crystal  space group  functional  volume [Å³/atom]
Cd5 Hg1 S3 Se3  P3m1, #156  DFT-LDA  26